amorphous InGaZnO4, O atom (neighbours Zn at 1.97 Å (which has 4 O), Zn at 1.98 Å (4 O), In at 2.09 Å (5 O), Zn at 2.27 Å (4 O); 2.37 Å from the defect) at an O vacancy (charge 0; the missing O was bonded to 1 In and 3 Zn; nearest metals Zn at 1.7 Å, Zn at 1.9 Å, In at 2.0 Å, Zn at 2.5 Å and Ga at 3.5 Å) by LAK ΔSCF on r2SCAN geometries (remark: not checked against measurements; a learned potential made the glass; it may ionize in a larger cell) => O 1s binding energy relative to the average for oxygen in the defect-free film -0.41 eV